Simulation summary

Pb at the Ti position (Pb_{Ti}) in cubic Laves phase TiCo2 (1 in 8) was studied in SCAN+rVV10, where its electronic density of states near the Fermi level (within about 0.4 eV) equals 1.310 states/eV per atom.
Sr2Ca2Au (C2/m) was studied in vdW-DF-C09, where its electronic density of states near the Fermi level (within about 0.4 eV) equals 0.926 states/eV per atom.
Within r2SCAN meta-GGA, a neutral B interstitial (B_{i}) in Ta2CN (P-6m2) (32-atom cell) is found to have an electronic density of states near the Fermi level (within about 0.4 eV) of 0.375 states/eV per atom.
Ca2Mg5As3N2 (I4/mmm) was studied in GGA-PBEsol, where its electronic density of states near the Fermi level (within about 0.4 eV) equals 0.482 states/eV per atom.
Within HSE12s, a neutral Mg antisite on the Sn site (Mg_{Sn}) in MgLaSn (P4/nmm) (24-atom cell) is found to have an electronic density of states near the Fermi level (within about 0.4 eV) of 0.671 states/eV per atom.
Within r2SCAN meta-GGA, a neutral vacancy on the Ge sublattice (V_{Ge}) in La5Co2Ge (Fmmm) (32-atom cell) is found to have an electronic density of states near the Fermi level (within about 0.4 eV) of 0.902 states/eV per atom.
Within GGA-PBEsol, Cd at the Ag position (Cd_{Ag}) in Sr6AgCu (P-31c) (1 in 4) is found to have an electronic density of states near the Fermi level (within about 0.4 eV) of 0.977 states/eV per atom.
Within MS-PBEl, Zn at the Al position (Zn_{Al}) in tetragonal Pt3Al (P4/mbm) (25% Zn) is found to have an electronic density of states near the Fermi level (within about 0.4 eV) of 0.592 states/eV per atom.
Within DFT-LDA, Bi at the Zr position (Bi_{Zr}) (site 1 of 2) in Zr2Ti3NbN6 (P3m1) (1 in 8) is found to have an electronic density of states near the Fermi level (within about 0.4 eV) of 0.393 states/eV per atom.
Within GGA-PBEsol, Cd at the Zn position (Cd_{Zn}) in HfPdZn4 (P6/mmm) (1 in 24) is found to have an electronic density of states near the Fermi level (within about 0.4 eV) of 0.342 states/eV per atom.
La6Al2O (Fm-3m) was studied in v2-sregTM, where its electronic density of states near the Fermi level (within about 0.4 eV) equals 1.086 states/eV per atom.
Within GGA-PBEsol, Al at the Pd position (Al_{Pd}) (4-fold site) in hexagonal Pd2Ge (8.33% Al) is found to have an electronic density of states near the Fermi level (within about 0.4 eV) of 0.264 states/eV per atom.
Within vdW-DF3-opt2, La2Fe2Al2C (C2/m) is found to have an electronic density of states near the Fermi level (within about 0.4 eV) of 0.778 states/eV per atom.
Ti2MoCr3 (P4/mmm) was studied in GGA-PBEsol, where its electronic density of states near the Fermi level (within about 0.4 eV) equals 1.284 states/eV per atom.
Si at the Pt position (Si_{Pt}) in L12 MnPt3 (Pm-3m) (1 in 24) was studied in HSE06 hybrid DFT (remark: doubtful), where its electronic density of states near the Fermi level (within about 0.4 eV) equals 0.426 states/eV per atom.
Within GFN1-xTB (tight binding), a neutral vacancy on the C sublattice (V_{C}) in Ge5Si2C (Cm) (32-atom cell) is found to have an electronic density of states near the Fermi level (within about 0.4 eV) of 0.266 states/eV per atom.
O substituting for N in antiperovskite Sc3InN (Pm-3m) (1 in 8) was studied in r²SCAN+SOC, where its electronic density of states near the Fermi level (within about 0.4 eV) equals 0.493 states/eV per atom.
Within rMS-RPBEl, a neutral vacancy on the Pt sublattice (V_{Pt}) in Mg3Pt2Au (P4/mmm) (54-atom cell) is found to have an electronic density of states near the Fermi level (within about 0.4 eV) of 0.260 states/eV per atom.
Within GGA-PBEsol, a neutral O vacancy (next to 1 Ir) in Ba2IrO4 (I4/mmm) (35-atom cell) is found to have an electronic density of states near the Fermi level (within about 0.4 eV) of 0.425 states/eV per atom.
S at the C position (S_{C}) in Zr4CN3 (P4/mmm) (1 in 4) was studied in GGA-PBEsol, where its electronic density of states near the Fermi level (within about 0.4 eV) equals 0.306 states/eV per atom.
Within GGA-PBEsol, La4Ni3Pb4 (R3) is found to have an electronic density of states near the Fermi level (within about 0.4 eV) of 0.785 states/eV per atom.
ZrTa3C4 (I4/mmm) was studied in HSE06 hybrid DFT, where its electronic density of states near the Fermi level (within about 0.4 eV) equals 0.247 states/eV per atom.
Within mBEEF, Ru4Al23Pb (Cm) is found to have an electronic density of states near the Fermi level (within about 0.4 eV) of 0.291 states/eV per atom.
Within DFT-LDA, Sc substituting for Ta (site 1 of 2) in TiTa2NbC4 (P4mm) (1 in 8) is found to have an electronic density of states near the Fermi level (within about 0.4 eV) of 0.296 states/eV per atom.
Within GGA-PBEsol, Pd at the Pt position (Pd_{Pt}) in Rh7Pt (Fm-3m) (1 in 4) is found to have an electronic density of states near the Fermi level (within about 0.4 eV) of 1.394 states/eV per atom.
Mn at the W position (Mn_{W}) in WMo5Al2 (P-4m2) (1 in 4) was studied in DFT-LDA, where its electronic density of states near the Fermi level (within about 0.4 eV) equals 0.483 states/eV per atom.
Bi at the Te position (Bi_{Te}) (next to 2 V and 1 Zr) in a sheet of ZrV2Te6 (1 in 18) was studied in v2-sregTM, where its electronic density of states near the Fermi level (within about 0.4 eV) equals 0.527 states/eV per atom, its spin polarization P close to the Fermi level equals 43.49 % and its largest single-site spin moment (m_max) equals 1.734 μB.
Hf6TiN7 (R-3) was studied in GGA-PBEsol (remark: doubtful), where its electronic density of states near the Fermi level (within about 0.4 eV) equals 0.342 states/eV per atom.
Ti at the Y position (Ti_{Y}) in YWO4 (C2/c) (1 in 4) was studied in GGA-PBEsol, where its electronic density of states near the Fermi level (within about 0.4 eV) equals 0.411 states/eV per atom, its spin polarization P close to the Fermi level equals 23.14 %, its total magnetic moment per cell equals 2.738 μB and its largest single-site spin moment (m_max) equals 0.736 μB.
Within GGA-PBEsol, Cu at the Si position (Cu_{Si}) in Mn5Si3-type pentaniobium trisilicide (1 in 12) (remark: doubtful: the average over energy may be far from the value at the Fermi level itself, and can even change the other way) is found to have an electronic density of states near the Fermi level (within about 0.4 eV) of 0.731 states/eV per atom.
In5Al2N3As4 (R3m) was studied in r2SCAN meta-GGA, where its electronic density of states near the Fermi level (within about 0.4 eV) equals 0.075 states/eV per atom.
Within HISS, Bi at the Se position (Bi_{Se}) (site 2 of 2) in NbSe2 (niobium(IV) selenide) (P63/mmc) (1 in 32) (remark: doubtful: the cells may differ in a second way, such as a distortion that only some of them made, so their differences needn't come from the stated change) is found to have an electronic density of states near the Fermi level (within about 0.4 eV) of 0.448 states/eV per atom.